[r²SCAN with HSE06 band edges] HfMo2 on an AlGaAs2 (110) substrate (remark: this method failed its lab check): electron barrier = 0.66 eV, hole barrier = 1.07 eV